First-principles data

[HSE06 on r2SCAN geometries] amorphous InGaZnO4, O atom (bonded to 3 Ga; 3.00 Å from the defect) at an O vacancy holding two H (charge 0; as two H on metals; the missing O was bonded to 1 In and 2 Ga; nearest metals Ga at 2.0 Å, Ga at 2.0 Å, In at 2.4 Å, Zn at 2.9 Å and Zn at 3.0 Å) (remark: such values missed their lab check; a learned potential made the glass): quadrupole coupling C_Q of ¹⁷O = 5.31 MHz